Simulation summary

compound; space group; system; method; remark; result; measured
TaZnGaAl; I4̄m2, No. 119; -; HSE06; -; bulk modulus K 134 GPa; -
InGa₃N₃As; Cm, No. 8; +2% biaxial strain in the (010) plane; r2SCAN; -; lowest optical phonon frequency at Γ (imaginary shown as negative) 77.39 cm-1; -
Pt₃Cd; P6̄m2, No. 187; -; PBEsol; -; "near-Fermi-level density of states (DOS, window half-width ≈ 0.2 eV) 1.071 states/eV per atom; average Fermi velocity 3.791 10⁵ m/s; Hill-averaged shear modulus G_H 61.23 GPa; Young's modulus (Voigt–Reuss–Hill average) 168.4 GPa; elastic stiffness constant C11 326.2 GPa; elastic stiffness constant C12 171.2 GPa"; -
HfZrTa2Si2; Fmm2; -; PBEsol; -; "near-Fermi-level density of states (DOS, window half-width ≈ 0.2 eV) 0.540 states/eV per atom; Hill-averaged shear modulus G_H 121.3 GPa; Young's modulus (Voigt–Reuss–Hill average) 297.4 GPa; orientationally averaged unscreened plasma frequency 3.996 eV; ρ_0λ averaged over transport directions 14.26 10⁻¹⁶ Ω m²; Voigt-Reuss-Hill Poisson ratio ν_VRH 0.226"; -
SrN₃Br; P2₁/m, No. 11; -; r2SCAN; -; volume 18.3 Å³ per atom; -
CuAlS2; P63/mmc; -1.2% uniaxial strain along [11-20]; PBEsol; -; "lowest optical phonon frequency at Γ (imaginary shown as negative) 21.82 cm-1; orientationally averaged electronic relative permittivity ε_r,∞ 7.140; zero-frequency electronic refractive index (directional average) 2.672"; unstrained CuAlS2 (chalcopyrite, I-42d): refractive index = 2.4
ScHf₄Ti; Amm2, No. 38; -; PBEsol+DMFT; -; "largest long-lived d-shell local moment in the paramagnetic state 0.155 μB; maximum instantaneous local moment of a d shell 1.641 μB; m*/m_band 1.060"; -
LiTiRhPb; F4̄3m, No. 216; +1% uniaxial strain along [001]; r2SCAN; -; "lowest optical phonon frequency at Γ (imaginary shown as negative) 160.2 cm-1; orientationally averaged electronic relative permittivity ε_r,∞ 21.26; zero-frequency electronic refractive index (directional average) 4.610"; -
Sr2PbSe3; P-3m1; -; r2SCAN; -; "lowest optical phonon frequency at Γ (imaginary shown as negative) 42.29 cm-1; average lattice thermal conductivity at 300 K 1.659 W m-1 K-1; lattice contribution to the thermal conductivity normal to the c axis at 300 K 1.727 W m-1 K-1; κ_ph ∥ c at 300 K 1.523 W m-1 K-1; isotropic average of the lattice thermal conductivity tensor at 300 K in the absence of isotopic disorder 1.671 W m-1 K-1"; -
InAlS2; Cc; -; LDA; -; hole effective mass (harmonic mean over directions) 0.487 mₑ; -
Ca₄Pt₂FeNiN₂; I4/mmm, No. 139; -; optB88-vdW; -; "near-Fermi-level density of states (DOS, window half-width ≈ 0.2 eV) 0.344 states/eV per atom; spin polarisation of the electronic states near the Fermi level -2.75 %; largest atomic spin magnetic moment 1.709 μB"; -
SrCdIn; Imm2, No. 44; -; r2SCAN; -; volume 29.2 Å³ per atom; -
marcasite-type FeSe2; Pnnm; +2% biaxial strain in the (010) plane; r2SCANh; -; theoretical bandgap energy 1.51 eV; unstrained FeSe2 (Pnnm): band gap = 0.9 eV
CaLaAuZn; F4̄3m, No. 216; -; HSE06; without LO-TO splitting; highest Γ-point phonon frequency 173 cm-1; -
In₄Ga₂Sb₃As₃; P3m1, No. 156; -; PBEsol; -; volume 29.5 Å³ per atom; -
NbHfTaC₃; Imm2, No. 44; on the lattice of VHfTaC3; r2SCAN; -; electron-phonon resistivity at 300 K 15.4 micro-ohm cm; -
L12 Fe₃Pt; Pm3̄m, No. 221; +3% biaxial strain in the (111) plane, other dimensions held; PBEsol; -; lowest optical phonon frequency at Γ (imaginary shown as negative) 121.5 cm-1; -
Al₅Sb₂As₃; Cm, No. 8; -; AM05; doubtful: it includes the strain energy of another functional's geometry; E_f -0.25 eV/atom; -
LaYFe₂Ge₂Si₄; Amm2, No. 38; on the lattice of LaYRu2Ge2Si4; HSE06; -; near-Fermi-level density of states (DOS, window half-width ≈ 0.2 eV) 0.324 states/eV per atom; -
CaTlSbBr₆; P312, No. 149; -; PBEsol; -; "orientationally averaged electronic relative permittivity ε_r,∞ 4.341; zero-frequency electronic refractive index (directional average) 2.084"; -
Sr₂TaNbF₁₄; Pm, No. 6; -; r2SCAN; -; static dielectric constant ε_0 8.5; -
Cd₅Ag; P6̄m2, No. 187; -; HSE06; -; theoretical bandgap energy 0.00 eV; -
Fr₂BaSrF₆; Fm3̄m, No. 225; +2% biaxial strain in the (111) plane, other dimensions held; PBEsol; -; theoretical bandgap energy 5.37 eV; -
CuAu-ordered GaAlAs₂; -; -; revM06; -; theoretical bandgap energy 3.29 eV; -
Rb₂ZnGeTe₄; I4̄2m, No. 121; -; HSE06; -; theoretical direct band gap 1.673 eV; -
RhAuCu₄; F4̄3m, No. 216; -; HSE06; -; theoretical bandgap energy 0.00 eV; -
Al₄As₃Sb; Pmm2, No. 25; +0.5% biaxial strain in the (001) plane; r2SCAN; without LO-TO splitting; highest Γ-point phonon frequency 377 cm-1; -
V₃Si₂; P4/mbm, No. 127; -; PET-MAD-S 1.6 (machine-learned potential); -; "elastic stiffness constant C44 127.4 GPa; Voigt-Reuss-Hill Poisson ratio ν_VRH 0.228; isotropic aggregate V_P 7.913 km/s; v_t (polycrystal) 4.697 km/s; elastic Debye temperature θ_D 658.2 K"; -
MgZrIrCo; F-43m; -; HSE12; -; volume 15.3 Å³ per atom; -
MgAg₂Te₂; P3̄m1, No. 164; -; vdW-DF3-opt2; without LO-TO splitting; highest Γ-point phonon frequency 194 cm-1; -
Si2C3; I-4m2; -; SCAN; -; theoretical direct band gap 1.958 eV; -
SrMg2Sn2; I4/mmm; -1.2% uniaxial strain along [110]; r2SCAN; -; volume 28.0 Å³ per atom; -